Calculated properties

Formula; Symmetry; Method; Result
Rb2IrBr2F4; I4/mmm; r2SCAN meta-GGA; magnetisation μ_0M 0.057 T
NaCrO(PO4); C2/c, No. 15; r2SCAN+U; "magnetisation μ_0M 0.27 T; spin polarization at the Fermi level 100 %"
Y6Fe2Sn; Immm, No. 71; r2SCAN meta-GGA; "magnetisation μ_0M 0.089 T; spin polarization at the Fermi level -12 %"
EuGe2O5; C2/c; r2SCAN meta-GGA; "magnetisation μ_0M 0.83 T; spin polarization at the Fermi level 91 %"
Fe5Pt6Ge; Immm, No. 71; r2SCAN meta-GGA; "magnetisation μ_0M 1.22 T; spin polarization at the Fermi level -58 %"
τ-Co21Al2B6; -; r2SCAN meta-GGA; "magnetisation μ_0M 1.08 T; spin polarization at the Fermi level -56 %"
Sc9Hf2Zr; P4/mmm, No. 123; r2SCAN meta-GGA; "magnetisation μ_0M 0.002 T; spin polarization at the Fermi level -3 %"
V3O7; P1, No. 1; r2SCAN+U+rVV10; magnetisation μ_0M 0.028 T
Rb2PuAs2O6; C2/m; r2SCAN meta-GGA; magnetisation μ_0M 0.20 T
Ce4ThO9; I-4, No. 82; r2SCAN+U; "magnetisation μ_0M 0.11 T; spin polarization at the Fermi level 100 %"
BiCu3Mn4O12; Im-3; r2SCAN+U; "magnetisation μ_0M 0.60 T; spin polarization at the Fermi level 100 %"
Ag2MnSbS4; Pmn2_1, No. 31; r2SCAN meta-GGA; "magnetisation μ_0M 0.24 T; spin polarization at the Fermi level 89 %"
Ca2RhTiO6; P2_1/c, No. 14; r2SCAN meta-GGA; "magnetisation μ_0M 0.10 T; spin polarization at the Fermi level -100 %"
TiMnAl2; Cmcm, No. 63; r2SCAN meta-GGA; "magnetisation μ_0M 0.48 T; spin polarization at the Fermi level -28 %"
TlSrPuCl6; P-31c; r2SCAN+rVV10; magnetisation μ_0M 0.19 T
Ac3GaSi3; Imm2, No. 44; r2SCAN meta-GGA; "magnetisation μ_0M 0.062 T; spin polarization at the Fermi level -4 %"